Computed values

When AcTa2O6 (P4/mmm) is calculated with r²SCAN, for the best-conducting or the mean polarisation, the lowest plasmon energy (best-conducting or mean polarization) is 1.73 eV.